Computed values

When TaAsO5 [P4/nmm] is calculated with DFT (LDA) (remark: doubtful: it includes the strain energy of another functional's geometry), the formation energy is -2.34 eV/atom.
When Cu2 La1 Mg1 Zn2 [P3̄m1] is calculated with DFT (r2SCAN), the formation energy is -0.23 eV/atom.
We ran r2SCAN+D3(BJ) on Cd1 Mg1 Se1 Te2 Zn1 [C2] (remark: doubtful: it includes the strain energy of another functional's geometry) and found that its formation energy is -0.79 eV/atom.
We ran rVV10 on S1 Te1 Ti1 [R3̄m] and found that its formation energy is -1.06 eV/atom.
When Au1 Ba2 P1 [Fm3̄m] is calculated with DFT (r2SCAN), the formation energy is -1.06 eV/atom.
When Hf3 S3 Se2 Te1 [Cm] is calculated with optB88-vdW (remark: doubtful: it includes the strain energy of another functional's geometry), the formation energy is -1.49 eV/atom.
When As1 Cd1 Cs2 Mg1 P1 [I2₁2₁2₁] is calculated with SCAN (remark: doubtful: it includes the strain energy of another functional's geometry), the formation energy is -0.64 eV/atom.
When In4Co4BiSb3 [P-43m] is calculated with MACE-MPA-0 (machine-learned potential), the formation energy is -0.01 eV/atom.
We ran DFT (PBEsol) on In3 Ni1 Pd1 [P3m1] and found that its formation energy is -0.34 eV/atom.
We ran DFT (PBEsol) on Cd1 Sb1 Te1 Tl1 [R3m] and found that its formation energy is -0.08 eV/atom.
We ran optB86b-vdW on La2 Lu1 O6 Sc1 [P2₁/c] (remark: doubtful: it includes the strain energy of another functional's geometry) and found that its formation energy is -3.77 eV/atom.
We ran MACE-MPA-0 (machine-learned potential) on Pb2 Se1 Te1 [P3̄m1] and found that its formation energy is -0.38 eV/atom.
When H6 Na5 Rb1 [P6̄2m] is calculated with DFT (PBEsol), the formation energy is -0.13 eV/atom.
When As1 Bi2 P1 Se8 [P1] is calculated with vdW-DF3-opt2, the formation energy is -0.08 eV/atom.
We ran LAK on Ir2 Ta1 V5 [P4̄m2] (remark: doubtful: it includes the strain energy of another functional's geometry) and found that its formation energy is -0.57 eV/atom.
Measurements on ZnSiO3 (phase not stated) find a formation enthalpy of -1260 kJ/mol (298 K). When ZnSiO3 [Amm2] is calculated with vdW-DF-cx, the formation energy is -2.27 eV/atom.
When Cl1 N3 Sn1 [P2₁/m] is calculated with WC (remark: doubtful: it includes the strain energy of another functional's geometry), the formation energy is -0.01 eV/atom.
When Ca1 Hf1 O6 Pb1 Zr1 [Cm] is calculated with MS-B86bl, the formation energy is -2.81 eV/atom.
When Au1 Cu1 Hg1 S4 Si1 [I4̄] is calculated with hybrid DFT (HSE06), the formation energy is -0.39 eV/atom.
We ran r2SCAN+D4 on In8 N1 P7 [P4̄m2] and found that its formation energy is -0.29 eV/atom.
We ran DFT (LDA) on W2AlInO8 [Cm] (remark: doubtful: it includes the strain energy of another functional's geometry) and found that its formation energy is -2.53 eV/atom.
When Ag1 Cl4 Cu3 [I4̄2m] is calculated with DFT (PBEsol), the formation energy is -0.41 eV/atom.
When Au1 Cu2 La1 [R3m] is calculated with RPA@r2SCAN, the formation energy is -0.32 eV/atom.
We ran hybrid DFT (HSE06) on W3Mo [Cmcm] (remark: doubtful: it includes the strain energy of another functional's geometry) and found that its formation energy is 0.00 eV/atom.